Q: What does r²SCAN+rVV10 give for the (001) surface of CuAu-I ordered InGaAs2?
A: The surface energy is 0.90 J/m2.

Q: What does r2SCAN give for the (101) surface of Ca5 Cd2 O8 Sr1 in Cmmm?
A: The surface energy is 0.73 J/m2.

Q: What does r²SCAN+rVV10 give for the (0001) surface of BiSb2Te3 in P-3m1?
A: The surface energy is 0.16 J/m2.

Q: What does r2SCAN give for the (001) surface of GaAl7N8 in Cm?
A: The surface energy is 2.30 J/m2.

Task: estimate the r2SCAN result for the (111) surface of Ga5 In7 Sn3 Zr5 in Cccm.
Answer: surface energy 1.05 J/m2

Q: What does r2SCAN give for the (311) surface of Fe2Pd7 in C2/m?
A: The surface energy is 1.58 J/m2.

Q: What does r²SCAN+rVV10 give for the (201) surface of I1 In1 Pb1 Te1 in C2/m?
A: The surface energy is 0.27 J/m2.

Task: estimate the r2SCAN result for the (10-10) surface of Co5 Th1 in P6/mmm.
Answer: surface energy 1.74 J/m2

Task: estimate the r2SCAN result for the (101) surface of Sc2GeO5 in P-1.
Answer: surface energy 1.20 J/m2

Task: estimate the r2SCAN result for the (110) surface of Ge1 O6 Zr2 in C2/c.
Answer: surface energy 1.38 J/m2

Q: What does r2SCAN give for the (103) surface of O5 Ta2 in I4/m?
A: The surface energy is 1.04 J/m2.

Q: What does r²SCAN+rVV10 give for the (001) surface of Ta3 Te2 in I4/mmm?
A: The surface energy is 0.25 J/m2.

Q: What does LDA give for the (001) surface of Cu2 Te1 in C2/m?
A: The surface energy is 0.13 J/m2.

Task: estimate the r2SCAN result for the (11-1) surface of Li2 Na2 O6 Te1 Zn1 in C2/m.
Answer: surface energy 0.69 J/m2

Task: estimate the r²SCAN+rVV10 result for the (100) surface of Al1 Ba2 Bi1 O6 in Fm-3m.
Answer: surface energy 1.07 J/m2

Task: estimate the r²SCAN+rVV10 result for the (101) surface of Br1 In1 in Cmcm.
Answer: surface energy 0.22 J/m2

Task: estimate the r2SCAN result for the (10-10) surface of Nd3Y2Ge3 in P63/mcm.
Answer: surface energy 1.07 J/m2

Task: estimate the r²SCAN+rVV10 result for the (001) surface of Bi12Se19 in C2/m.
Answer: surface energy 0.15 J/m2

Q: What does r2SCAN give for the (111) surface of CsCl-type NiIn (no spin)?
A: The surface energy is 1.20 J/m2.

Task: estimate the r2SCAN result for the (010) surface of Bi1 Na2 O6 Sb1 in Pnn2.
Answer: surface energy 1.01 J/m2

Task: estimate the r2SCAN result for the (10-10) surface of Ca2IrO4 in P-62m.
Answer: surface energy 1.03 J/m2

Task: estimate the r2SCAN result for the (100) surface of Ga4 Mg3 Pt17 in P422.
Answer: surface energy 1.94 J/m2

Task: estimate the r2SCAN result for the (10-14) surface of Na3 S16 Sc8 Zr3 in R3m.
Answer: surface energy 0.56 J/m2

Q: What does r2SCAN give for the (101) surface of Ga11 Hf4 Zn1 in P4mm?
A: The surface energy is 1.41 J/m2.

Task: estimate the r2SCAN result for the (10-11) surface of B3 Ba3 Ca1 K1 N6 in R-3m.
Answer: surface energy 0.91 J/m2

Q: What does r2SCAN give for the (11-1) surface of Zr9C6As4 in C2/m?
A: The surface energy is 1.39 J/m2.

Task: estimate the r2SCAN result for the (100) surface of Hg1 K2 O4 Si1 in I-4.
Answer: surface energy 0.40 J/m2

Q: What does r2SCAN give for the (10-10) surface of C1 Ge1 Mo2 in P6_3/mmc?
A: The surface energy is 1.41 J/m2.

Task: estimate the r2SCAN result for the (116) surface of As2 Be1 Si3 in I-4m2.
Answer: surface energy 1.22 J/m2

Q: What does r2SCAN give for the (01-12) surface of Be24 Pd1 Te31 Zn8 in R3m?
A: The surface energy is 0.37 J/m2.

Task: estimate the r2SCAN result for the (130) surface of Ag1 Ga2 Mg1 Na1 S6 Zn1 in C2.
Answer: surface energy 0.42 J/m2

Q: What does r2SCAN give for the (0001) surface of Hf1 Mn2 O6 in P-31m?
A: The surface energy is 1.63 J/m2.